DFT results

LaNiO₃ in #74, Mg_Ni center, 1 in every 8 substituted by r²SCAN => DOS within ~0.4 eV of EF 0.068 states/eV per atom, DOS spin polarization near EF 75.87 %, largest atomic spin magnetic moment 1.357 μ_B
MnAsSe4 in C2/m by rVV10 => mean interlayer distance 5.809 Å